Sn3CdAt8 (space group Pm) by HSE06 -> orientationally averaged effective hole mass (harmonic average) 0.670 m₀
CaCs2H4 (space group I4/mmm) by r2SCAN+rVV10 -> orientationally averaged effective hole mass (harmonic average) 1.137 m₀
ScIn4N5 (space group Cm) by r2SCAN+D3(BJ)-ATM (remark: doubtful) -> orientationally averaged effective hole mass (harmonic average) 0.369 m₀
GaCuBe2Se4 (space group I-42m) by TASK -> orientationally averaged effective hole mass (harmonic average) 0.501 m₀
ordered Zn0.125Cd0.875S (space group Cm) by BLYP -> orientationally averaged effective hole mass (harmonic average) 0.375 m₀
ordered Mg0.5Zn0.5S (space group Cm) by TASK -> orientationally averaged effective hole mass (harmonic average) 0.657 m₀
TiSi2O6 (space group Cc) by PBEsol (remark: doubtful) -> orientationally averaged effective hole mass (harmonic average) 2.864 m₀
IrAsTe (space group P2_1/c) by r2SCAN -> orientationally averaged effective hole mass (harmonic average) 0.294 m₀
Bi2Sb2STe5 (space group P2/m) by sX-LDA (remark: doubtful: the gap is so narrow that the bands may be inverted) -> orientationally averaged effective hole mass (harmonic average) 0.117 m₀
Ag3RbK2O6 (space group P2/m) by r2SCAN -> orientationally averaged effective hole mass (harmonic average) 1.700 m₀, Hill-averaged shear modulus GH 23.36 GPa, Hill Young's modulus EH 61.14 GPa, ΔH_mix relative to RbAgO2 (Pmmm) and KAgO2 (Pmmm) 2.697 meV atom⁻¹, VRH Poisson's ratio 0.308, longitudinal wave speed cL in a polycrystal 4.122 km/s
YHBrI (space group P-3m1), two-dimensional (2D) nanosheet, 3 ML by LDA -> orientationally averaged effective hole mass (harmonic average) 0.940 m₀
ordered Al0.625Ga0.375P0.5As0.5 (space group Cm) by HSE06 -> orientationally averaged effective hole mass (harmonic average) 0.244 m₀, ΔH_mix relative to Ga2PAs (P21/m) and Al2PAs (P21/m) -8.348 meV atom⁻¹
La4Al3GaO12 (space group P-1) by HSE06 (remark: doubtful) -> orientationally averaged effective hole mass (harmonic average) 1.511 m₀
AlPSiS (space group P3m1) by HLE16 -> orientationally averaged effective hole mass (harmonic average) 0.899 m₀
Ac2MgO4 (space group I4/mmm) by r2SCAN+D4 -> orientationally averaged effective hole mass (harmonic average) 1.442 m₀
InLuI6 (space group C2) by LDA -> orientationally averaged effective hole mass (harmonic average) 1.099 m₀
Ti2N2O (space group Cmc2_1) by r2SCAN (remark: doubtful) -> orientationally averaged effective hole mass (harmonic average) 2.063 m₀
InAt3 (space group C2/m), two-dimensional (2D) nanosheet, 2 ML by MS-B86bl -> orientationally averaged effective hole mass (harmonic average) 0.504 m₀
cadmium(II) iodide (space group R-3m), two-dimensional (2D) nanosheet, 1 ML by rVV10 -> orientationally averaged effective hole mass (harmonic average) 1.967 m₀
Sn2Sc3LaSr2O12 (space group R3) by HLE16 -> orientationally averaged effective hole mass (harmonic average) 2.721 m₀
WO2Cl2 (space group Cc) by r2SCAN+rVV10 (remark: doubtful) -> orientationally averaged effective hole mass (harmonic average) 2.302 m₀
Bi3SbW2O12 (space group Cm) by PBEsol (remark: doubtful) -> orientationally averaged effective hole mass (harmonic average) 3.328 m₀
PdMnO4 (space group C2/m), two-dimensional (2D) nanosheet, 1 ML by rVV10 (remark: not the ground state; doubtful) -> orientationally averaged effective hole mass (harmonic average) 5.032 m₀
RhZrAs (space group F-43m) by r2SCAN -> orientationally averaged effective hole mass (harmonic average) 0.333 m₀